First-principles data

tetragonal AgHfZn (100) surface (space group I4mm), 7.6 Å film by LDA (VWN) (remark: doubtful: it includes the strain energy of another functional's geometry) -> surface energy 1.91 J/m2
monoclinic CGe₂Si (space group Pm), neutral Si vacancy (next to 2 Ge and 2 Si), 24-atom cell by DFT-HSE06 (remark: doubtful: the average over energy may be far from the value at the Fermi level itself, and can even change the other way) -> average DOS within approximately ±0.4 eV of the Fermi level 0.095 states/eV per atom
tetragonal Ca₆GaMg (space group I4/mmm) by DFT-PBEsol -> average DOS within approximately ±0.4 eV of the Fermi level 0.886 states/eV per atom
rhombohedral C₃MoNbTa₂ (space group R3m) by DFT-PBEsol -> average DOS within approximately ±0.4 eV of the Fermi level 0.430 states/eV per atom